First-principles data

Within r2SCAN+rVV10, GaBa5At5 in C2/m is found to have a field gradient Vzz (Ga) of 2.23 ×10²¹ V/m², a field gradient's asymmetry (Ga) of 0.39, a quadrupole coupling size (Ga) of 9.22 MHz and a highest NQR line (Ga) of 4.73 MHz. Within DFT-r2SCAN, Pd5SrP2 in Immm is found to have an interband ε2 (0.5 eV) of 64, an interband ε2 (0.75 eV) of 37, an interband ε2 (1 eV) of 21, an interband ε2 (1.25 eV) of 15, an interband ε2 (1.5 eV) of 13 and an interband ε2 (2 eV) of 13. Within r2SCAN+U, GaMnCsF6 in Imma is found to have a Neel temperature of 8.1 K, a mean field temperature of 29 K, a Curie Weiss temperature of -29 K, a magnon bandwidth of 3.0 meV, a fastest magnon speed of 1.7 km/s and a slowest magnon speed of 0.35 km/s. Within DFT-r2SCAN, Y5O10Te2Cl3 in C2/m is found to have an energy above hull of 0.0 meV/atom, a cohesive energy of 5.78 eV/atom, a density of 4.79 g/cm³ and a formation energy with spin-orbit coupling of -2.905 eV/atom. AlPd9Nb2 in P4/mmm was studied in DFT-r2SCAN, where its volume equals 15.0 Å³/atom. RbCr4O8 in I4/m was studied in r2SCAN+U, where its states at the Fermi level equals 0.21 per eV per atom. InAg3Sc in Cmcm was studied in DFT-r2SCAN, where its shear modulus equals 24.8 GPa, its Young's modulus equals 68.4 GPa, its Poisson ratio equals 0.38, its density equals 8.57 g/cm³, its hydrostatic bulk modulus equals 96.1 GPa and its universal anisotropy index equals 13. Rh14FeV in P4/mmm was studied in DFT-r2SCAN, where its nearest neighbours (V–Rh) equals 2.65 Å, its nearest neighbours (Fe–Rh) equals 2.66 Å and its nearest neighbours (Rh–Rh) equals 2.66 Å.